{"formula": "HfZr3N4", "sg": "C2/m", "case": "-1% uniaxial strain along [100]", "xc": "DFT-PBE", "V/N [Å3/atom]": 12.0}